Q: What does r²SCAN molecular dynamics give for one impact of a neutral 50 eV Ar atom on rearranged form of bare β-Si3N4(0001) (incident along the normal, on a line that passes 0.67 Å from N 0.5 Å below the top and 1.64 Å from Si 0.9 Å below the top, slab at 0 K) (remark: not checked against measurements; one trajectory, not a mean)?
A: The number of the slab's original bonds that stay broken between surviving atoms after relaxing is 5 and the new-bond count of the slab between retained atoms, after relaxing is 4.

Q: What does PBEsol molecular dynamics give for one impact of a neutral 15 eV Ar atom on chlorinated HfO2(-111) (monoclinic) with 2.3 terminal Cl and 6.9 bridging Cl per square nanometre (incident along the normal, aimed at a point 0.1 Å from the highest Hf atom, on a line that passes 0.10 Å from Hf at the top and 1.27 Å from O 1.5 Å below the top, slab at 0 K) (remark: not checked against measurements; one trajectory, not a mean)?
A: The number of target bonds broken and not re-formed is 0.00.